Computed values

formula & system & functional & remark & ZPE correction to the forward barrier (H) [eV] & ZPE correction to the forward barrier (D) [eV] & ΔZPE of the reverse barrier with hydrogen [eV] & ΔZPE of the reverse barrier with deuterium [eV] & reaction ZPE change, products minus reactants, with ¹H [eV] & reaction ZPE change, products minus reactants, with D [eV] \\
\hline
an O vacancy near the interface of Al2O3 on Ga-terminated GaAs(001) & 0.1 Å into the amorphous Al2O3 from interface 1, the upper cation-terminated (001) face of GaAs against Al2O3, total charge +1, reaction: H in the O vacancy → the vacancy + H on a nearby anion & r²SCAN & one path at one site in one model; the products have a lower arrangement; only H's modes are counted; not checked against measurements & -0.053 & -0.037 & -0.170 & -0.120 & 0.117 & 0.083 \\